VMo in Fd-3m, no. 227 by DFT (r2SCAN) -> formation energy per atom -0.11 eV/atom
BeCd<sub>3</sub>S<sub>2</sub>Te<sub>2</sub> in R3m, no. 160 by r2SCAN+D4 (remark: doubtful: it includes the strain energy of another functional's geometry) -> formation energy per atom -0.66 eV/atom
Ag<sub>3</sub>AuIn<sub>8</sub> in Ibam, no. 72 by SevenNet-l3i5 (machine-learned potential) -> formation energy per atom -0.08 eV/atom
HfScAl<sub>3</sub> in C2, no. 5 by DFT (PBEsol) -> formation energy per atom -0.41 eV/atom
La<sub>3</sub>Bi<sub>2</sub>Se in P-3m1, no. 164 by hybrid DFT (HSE06) (remark: doubtful: it includes the strain energy of another functional's geometry) -> formation energy per atom -1.59 eV/atom
Ag12AlSn3 in P4/mmm by hybrid DFT (HSE06) -> formation energy per atom -0.01 eV/atom
V4Co3Os in Im-3m by DFT (LDA) -> formation energy per atom -0.11 eV/atom
HgSnS in P2<sub>1</sub>/m, no. 11 by DFT (PBEsol) -> formation energy per atom -0.26 eV/atom
ordered CaAl<sub>1.5</sub>Ga<sub>2.5</sub> in C222, no. 21 by PET-MAD-S 1.6 (machine-learned potential) -> formation energy per atom -0.41 eV/atom
YAgSnPbS<sub>4</sub> in P2/m, no. 10 by MACE-MPA-0 (machine-learned potential) -> formation energy per atom -0.86 eV/atom
Co<sub>2</sub>AlGe<sub>2</sub> in P-3m1, no. 164 by DFT (r2SCAN) -> formation energy per atom -0.21 eV/atom
PdPt<sub>3</sub>Te<sub>5</sub>Se<sub>3</sub> in R3, no. 146 by DFT (LDA) -> formation energy per atom -0.29 eV/atom
ordered Zr<sub>0.5</sub>Ti<sub>0.5</sub>I<sub>2</sub> in Cm, no. 8 by MACE-MPA-0+D3(BJ) (machine-learned potential) -> formation energy per atom -1.12 eV/atom
MgTl<sub>2</sub>Cl<sub>4</sub> in C2/m, no. 12 by vdW-DF-C09 (remark: doubtful: it includes the strain energy of another functional's geometry) -> formation energy per atom -1.63 eV/atom
ZrPt<sub>2</sub>Si<sub>2</sub> in P4/nmm, no. 129 by DFT (r2SCAN) -> formation energy per atom -0.97 eV/atom
V<sub>8</sub>Cr<sub>3</sub>W in C2/m, no. 12 by SevenNet-l3i5 (machine-learned potential) -> formation energy per atom -0.07 eV/atom
BeZnCd<sub>4</sub>Te<sub>6</sub> in Cm, no. 8 by hybrid DFT (HSE06) -> formation energy per atom -0.56 eV/atom
Lu8C3N in R-3m by DFT (PBEsol) -> formation energy per atom -0.61 eV/atom
Nb3Te in Pm-3n by rSCAN (remark: doubtful: it includes the strain energy of another functional's geometry) -> formation energy per atom -0.25 eV/atom
Hf<sub>2</sub>ScPt<sub>2</sub>Ag<sub>3</sub> in Amm2, no. 38 by r2SCAN-L -> formation energy per atom -0.58 eV/atom
Pd<sub>3</sub>Ag<sub>2</sub>Sn in P2/m, no. 10 by DFT (PBEsol) -> formation energy per atom -0.31 eV/atom
KAg<sub>3</sub>Cl<sub>2</sub>F<sub>4</sub> in Cmmm, no. 65 by DFT (r2SCAN) -> formation energy per atom -1.32 eV/atom
HfMoSn<sub>2</sub>Se<sub>8</sub> in C2/m, no. 12 by DFT (LDA) (remark: not the ground state; doubtful: it includes the strain energy of another functional's geometry) -> formation energy per atom -0.53 eV/atom
KHgTlTe in F-43m by hybrid DFT (HSE06) -> formation energy per atom -0.53 eV/atom
Sr<sub>3</sub>In<sub>2</sub>As<sub>4</sub> in C2/m, no. 12 by OFR2 (remark: doubtful: it includes the strain energy of another functional's geometry) -> formation energy per atom -0.91 eV/atom
Fe<sub>3</sub>WB<sub>4</sub> in Pc, no. 7 by DFT (r2SCAN) -> formation energy per atom -0.22 eV/atom
Ag<sub>2</sub>BiO<sub>3</sub> in Pnn2, no. 34 by DFT (LDA) (remark: doubtful: it includes the strain energy of another functional's geometry) -> formation energy per atom -0.72 eV/atom
NiAu<sub>5</sub> in C2/m, no. 12 by hybrid DFT (HSE06) (remark: doubtful: it includes the strain energy of another functional's geometry) -> formation energy per atom 0.08 eV/atom
Co<sub>2</sub>Cu<sub>2</sub>Al in I4/mmm, no. 139 by DFT (PBEsol) -> formation energy per atom -0.08 eV/atom
HfSn<sub>2</sub>S<sub>6</sub> in P-31m, no. 162, isolated sheet, 1 layer by PET-OMAD-S+D3(BJ) (machine-learned potential) -> formation energy per atom -0.80 eV/atom
FeCuO in P4/nmm, no. 129, isolated sheet, 1 layer by optB86b-vdW (remark: not the ground state; doubtful: it includes the strain energy of another functional's geometry) -> formation energy per atom -0.47 eV/atom
MgHf2Ni4Al in P-3m1 by rMS-RPBEl (remark: doubtful: it includes the strain energy of another functional's geometry) -> formation energy per atom -0.47 eV/atom